Simulation summary

With transition-state theory on HSE06-D3(BJ)//r²SCAN+rVV10, we obtain for the reaction O-WCl5* + NH3 → O-WCl4(NH2)* + HCl (co-reactant's ligand exchange; following O-H* + WCl6 → O-WCl5* + HCl; the grafted W is bonded to one O of the surface) on (101) surface of α-cristobalite SiO$_{2}$ with 4.9 Q³ silanols per nm² (calculated in a cell of 1.63 square nanometers) (remark: r2SCAN+rVV10 missed its lab check on barriers) a decadic logarithm of the rate of passage over the barrier (s⁻¹ per empty site) starting from gas at 1 Torr and 100 °C of -4.0, a decadic logarithm of the rate of passage over the barrier (s⁻¹ per empty site) starting from gas at 1 Torr and 200 °C of -2.6, a decadic logarithm of the rate of passage over the barrier (s⁻¹ per empty site) starting from gas at 1 Torr and 300 °C of -1.6, a decadic logarithm of the rate of passage over the barrier (s⁻¹ per empty site) starting from gas at 1 Torr and 400 °C of -0.9, a log10(k$_{f}$/s⁻¹) at 100 °C starting from the adsorbed pre-reaction complex of -2.5 and a log10(k$_{f}$/s⁻¹) at 200 °C starting from the adsorbed pre-reaction complex of 0.7.